Calculated properties

Experiment gives undoped Sr3V2O8 (rhombohedral, R-3m) an optical gap of 3.85 eV (fundamental absorption boundary, optical absorption).
Q: What does MS-B86bl give for P(V) in Sr3V2O8 (R-3m, rhombohedral) (1 in 8)?
A: The computed widest band gap in the vicinity of the Fermi level is 4.050 eV and the computed highest occupied to lowest unoccupied eigenvalue gap is 4.050 eV.

Q: What does PBEsol give for Te(S) (site 3 of 7) in a sheet of W5S7Se3 (1 in 14)?
A: The computed widest band gap in the vicinity of the Fermi level is 1.799 eV and the computed highest occupied to lowest unoccupied eigenvalue gap is 1.799 eV.

Task: estimate the HSE06 result for O(N) (site 3 of 6) in ScAl2B3N6 (Cm, monoclinic) (8.33% O).
Answer: computed widest band gap in the vicinity of the Fermi level 1.618 eV, computed highest occupied to lowest unoccupied eigenvalue gap 1.216 eV, total spin moment ms of the cell 1 μ_B and largest atomic spin magnetic moment 0.234 μ_B

Q: What does HSE06 give for a neutral Zn-on-Hf antisite in ZnHfN2 (I-42d) (32-atom cell)?
A: The computed widest band gap in the vicinity of the Fermi level is 2.355 eV, the computed highest occupied to lowest unoccupied eigenvalue gap is 0.000 eV, the total spin moment ms of the cell is 2 μ_B and the largest atomic spin magnetic moment is 0.351 μ_B.

Experimentally, Ca2SnS4 (orthorhombic) has a band gap of 2.32 eV.
Q: What does DD-r²SCANH+SOC give for Ca2SnS4 (Ama2, orthorhombic)?
A: The computed widest band gap in the vicinity of the Fermi level is 4.290 eV and the computed highest occupied to lowest unoccupied eigenvalue gap is 4.290 eV.

Task: estimate the HSE06 result for ScInS2 (R-3m).
Answer: computed widest band gap in the vicinity of the Fermi level 0.854 eV and computed highest occupied to lowest unoccupied eigenvalue gap 0.854 eV

As measured, undoped SrGa2O4 (phase not stated) has an optical gap of 4.7 eV (optical absorption).
Q: What does HSE06 give for N(O) (site 1 of 3) in SrGa2O4 (Ama2, orthorhombic) (1 in 24) (remark: doubtful)?
A: The computed widest band gap in the vicinity of the Fermi level is 2.611 eV.

Q: What does LDA give for Ga6Al2P3As5 (Pm, monoclinic)?
A: The computed widest band gap in the vicinity of the Fermi level is 0.908 eV and the computed highest occupied to lowest unoccupied eigenvalue gap is 0.908 eV.